NbSe2 (P-6m2), Pb substituting for Nb (site 3 of 3), 1 in 12; GFN1-xTB (tight binding) (remark: doubtful: it relaxed to a cell whose proportions differ from the given one's by over 8%); density of states N(E) averaged over approximately EF ± 0.4 eV: 1.061 states/eV per atom
Na2Li2NpO5 (Cm), (010) surface, 6.7 Å film; r2SCAN; highest spin moment of any atom: 1.286 μB
Pt2Cu3 (C2/m), neutral V_{Cu} (site 2 of 2), 30-atom cell, Cu-rich; PBEsol; defect formation energy: 1.47 eV
Bi2Si2O7 (110) (C2/m), 16.7 Å film; HSE06; surface formation energy: 0.56 J m-2
Zr3CN (Imm2); r2SCAN; computed bandgap: 0.00 eV
HfSHBr, Nb_{Hf} in a sheet, 1 in 9; HSE06 (remark: doubtful: it includes the strain energy of another functional's geometry); substitution energy E_sub: 2.80 eV
ScAgP2O7 (C2), As substituting for P, 1 in 6; PBEsol; substitution energy E_sub: 3.83 eV
EuCdSn (10-10) (P6_3mc), 16.9 Å film; HISS; spin polarization around the Fermi energy: 25.53 %; highest spin moment of any atom: 7.106 μB